YSc4 (space group I4/m), (1 1 0) slab, 20.7 Å film | WC (remark: doubtful: it includes the strain energy of another functional's geometry) | E_surf: 1.3 J/m²
Cs2Al2P2S (space group C2/m), (1 1 0) slab, 11.2 Å film | HISS+SOC (remark: doubtful: it includes the strain energy of another functional's geometry) | E_surf: 0.4 J/m²
ScTiNi2 (space group P4/mmm), (1 1 0) slab, 8.5 Å film | MACE-MPA-0 (machine-learned potential) | E_surf: 1.3 J/m²
BaTiS4 (space group C2/c), (0 0 1) slab, 11.1 Å film | r2SCAN | E_surf: 0.3 J/m²
potassium cyanide (KCN) (space group Cc), (0 1 0) slab, 10.9 Å film | LDA (remark: doubtful: it includes the strain energy of another functional's geometry) | E_surf: 0.3 J/m²
Ti4IrRh (space group P4/mmm), (101) surface, 5.8 Å film | HSEsol+SOC (remark: doubtful: it includes the strain energy of another functional's geometry) | E_surf: 2.8 J/m²
HoCo2Si2 (space group I4/mmm), (1 0 0) slab, 5.7 Å film | PET-OMat-S (machine-learned potential) | E_surf: 2.0 J/m²
MgHg2SeTe2 (space group Cm), (0 1 0) slab, 9.0 Å film | PBEsol | E_surf: 0.2 J/m²
Ge2C (space group I41/amd), (1 1 0) slab, 11.0 Å film | rMS-RPBEl (remark: doubtful: it includes the strain energy of another functional's geometry) | E_surf: 1.1 J/m²
AuCoS2 (space group P63/mmc), (11-20) slab, 8.3 Å film | r2SCAN+rVV10 (remark: doubtful: it includes the strain energy of another functional's geometry) | E_surf: 1.1 J/m²
Mg2Zn3S4Se (space group I-4m2), (1 0 0) slab, 3.9 Å film | HSE06 | E_surf: 0.4 J/m²
Ca2BiAs (space group P4/mmm), (1 1 0) slab, 5.0 Å film | r2SCAN | E_surf: 0.5 J/m²
Zn7Al (space group I4/mmm), (1 0 0) slab, 3.9 Å film | HSE06 (remark: doubtful: it includes the strain energy of another functional's geometry) | E_surf: 0.9 J/m²
Rb2LiAs (space group Cmcm), (0 1 0) slab, 20.5 Å film | PBEsol | E_surf: 0.5 J/m²
Co3Cu4 (space group R3m), (11-20) slab, 3.7 Å film | r2SCAN | E_surf: 2.1 J/m²
Y2SbTe (space group P4/mmm), (110) surface, 12.2 Å film | r2SCAN+SOC (remark: doubtful: it includes the strain energy of another functional's geometry) | E_surf: 0.5 J/m²